Compound & Case & Functional & Remark & Coverage Γ of lowest E per molecule (tested at 3.64, 4.55 and 5.21) [molecules/nm²] \\
\hline
pristine (111) facet of Cu & ordered monolayer of the carboxylic acid C12H22O2 (R-COOH → RCOO* + ½ H2, R = undec-10-enyl) & rev-vdW-DF2 & this kind of calculation missed its lab check & 3.64 \\